First-principles data

ordered Cs0.8K0.2H in R-3m, No. 166 was studied in r²SCAN, where its lowest q = 0 optical phonon frequency ν_opt (minus sign if imaginary) equals 25.73 cm-1, its mean high-frequency relative permittivity equals 2.848, its long-wavelength index of refraction (isotropic average) equals 1.688 and its extraordinary minus ordinary refractive index equals 0.005.

Within r²SCAN, Ti3Mo2 in R-3m, No. 166 is found to have a volume per atom of 16.2 Å^3/atom.